First-principles data

Y_Hf + V_O complex at the (100)-plane 180° domain wall in Pca2₁ orthorhombic HfO$_{2}$, with the tetragonal pattern reversed and the polar layers in register, charge +1, defect at (0, 0, 0) and (0.25, -0.25, 0.25) of the non-polar parent's cell, 3-fold O site, one defect per 51 Å² of wall, wall moving with oxygen crossing the cation plane by r²SCAN+rVV10 (remark: not checked against measurements) → domain-wall propagation barrier in the absence of the defect, at equal wall area 0.097 eV
N impurity replacing O at the 180° DW on (100) in the polar o-phase (Pca2_1) of HfO$_{2}$, wall without tetragonal-mode reversal or polar-layer shift, moving with O kept inside its metal tetrahedron, one q = -1 defect per 51 Å² of wall, located at (0.25, 0.75, 0.25) in the non-polar parent cell, 3-fold O site by r²SCAN+rVV10 (remark: not checked against measurements; depends on the cell's width) → domain-wall propagation barrier in the absence of the defect, at equal wall area 0.308 eV
nitrogen vacancy located in the (11$\bar{2}$0) 180° domain wall of wurtzite-structure AlN, armchair-type IDB, defect with net charge +3e, defect coverage of one per 107 Å², planar wall displacement by LDA on r²SCAN+rVV10 geometries (remark: not checked against measurements) → domain-wall propagation barrier in the absence of the defect, at equal wall area 1.946 eV
Y_Hf + V_O complex at the (110)-plane 180° domain wall in Pca2₁ orthorhombic Hf$_{0.5}$Zr$_{0.5}$O$_{2}$, with the tetragonal pattern reversed and the polar layers in register, cations ordered in planes that alternate along c, charge +1, defect at (0, 0, 0) and (0.25, -0.25, -0.25) of the non-polar parent's cell, 3-fold O site, one defect per 74 Å² of wall, wall moving with oxygen crossing the cation plane by PBEsol on r²SCAN+rVV10 geometries (remark: not checked against measurements; depends on the cell's width) → domain-wall propagation barrier in the absence of the defect, at equal wall area 0.256 eV
La_Hf + V_O complex at the (100)-plane 180° domain wall in Pca2₁ orthorhombic HfO$_{2}$, no sign change of the tetragonal X$_{2}$⁻ mode, polar layers in register, net charge +1, defect at fractional positions (0.5, 0, 0.5) and (0.25, -0.25, 0.25) of the nonpolar parent, O site with CN = 3, wall area 51 Å² per defect, wall migration by the shift-inside path (O stays in its cation tetrahedron) by r²SCAN on r²SCAN+rVV10 geometries (remark: not checked against measurements; depends on the cell's width) → domain-wall propagation barrier in the absence of the defect, at equal wall area 0.321 eV
Gd impurity replacing Hf at the 180° DW on (100) in the polar o-phase (Pca2_1) of HfO$_{2}$, tetragonal order retained and polar layers in registry across the DW, defect charge -1, site (0.5, 0, 0.5) of the nonpolar reference cell, 1 defect/51 Å² of DW, DW propagation by intra-tetrahedral O displacement by HSE06 on r²SCAN+rVV10 geometries (remark: not checked against measurements; depends on the cell's width) → domain-wall propagation barrier in the absence of the defect, at equal wall area 0.337 eV
Al in place of Hf paired with a vacancy of O at the 180° domain wall on (010) in polar orthorhombic (Pca21) HfO2, with the tetragonal pattern kept and the polar layers in register, charge +1, defect at (0, 0, 0) and (0.25, -0.25, -0.25) of the non-polar parent's cell, 3-fold O site, one defect per 53 Å² of wall, wall moving with oxygen staying in its cation tetrahedron by PBEsol on r²SCAN+rVV10 geometries (remark: not checked against measurements) → domain-wall propagation barrier in the absence of the defect, at equal wall area 0.234 eV